Simulation summary

Crystal, Space group, System, lab value, Theory, Theoretical band-gap energy [eV]
Sn₂O₃ (tin sesquioxide), #148, (0001)-plane biaxial strain: -1.2%, -, HSE06, 3.14
BaAl2O4, P6322, -, BaAl2O4 (P63): band gap = 5.8 eV (approximate), r²SCANh+SOC, 5.35
Heusler ScCu₂In, #225, (001)-plane biaxial strain: +2%, -, MS-PBEl, 0.00
VN2S6, R3, +0.75% biaxial strain in the (0001) plane, -, HSE06+D3(BJ), 0.00